We ran MACE-MPA-0 (machine-learned potential) on SnS2 (tin disulfide) [I-42d] and found that its arithmetic mean of the Voigt and Reuss shear moduli is 7.59 GPa, its modulus of elasticity (Hill average) is 18.38 GPa, its elastic modulus C11 is 19.94 GPa, its elastic modulus C12 is -0.90 GPa, its elastic modulus C13 is 12.77 GPa and its elastic modulus C33 is 25.76 GPa.
When ordered K0.5Li0.5TaO3 [R32] is calculated with HSE06@PBE, the calculated E_gap is 4.36 eV.
When PtNiAl3 [P3m1] (at 4 GPa) is calculated with PBEsol, the electronic DOS in a window of about ±0.2 eV centered on the Fermi energy is 0.206 states/eV per atom.
We ran LDA on Al1 B4 N5 [Fmm2] and found that its effective mass of electrons is 0.76 m_0.
We ran SCAN on A15 Nb3Si and found that its electronic DOS in a window of about ±0.2 eV centered on the Fermi energy is 1.260 states/eV per atom.
We ran PBEsol on Hf1 N3 Ru2 [P-3m1] and found that its electronic DOS in a window of about ±0.2 eV centered on the Fermi energy is 0.652 states/eV per atom.
We ran optB88-vdW on B1 Cd2 La1 Ru2 [P4/mmm] and found that its electronic DOS in a window of about ±0.2 eV centered on the Fermi energy is 0.714 states/eV per atom.
When C1 N4 Nb4 W1 [R3m] is calculated with PBE, the E_f is -0.66 eV atom⁻¹.